crystal, case, method, remark, isotropic hyperfine constant a(²⁵Mg) [MHz], ²⁵Mg axial hyperfine parameter b (A∥ = a + 2b) [MHz]
B1 MgO, "Li_Mg-V_O, charge 0, spin 1/2, about C4v symmetry, nucleus: Mg with 5 O at 2.04 to 2.12 Å, 3.12 Å from the atom with the most spin, mean of 4 alike", DD-PBE0 on HSE06 geometries, the isotropic part lacks core polarization, -12.7, -1.48